Simulation summary

We ran r²SCAN on As on Ga's site in zinc-blende GaP (F-43m) (in its lowest form at each charge) (remark: not checked against measurements) and found that its triply degenerate eigenvalue of the elastic dipole tensor (q = 0, > 0 for dilatation of the crystal) is 5.1 eV.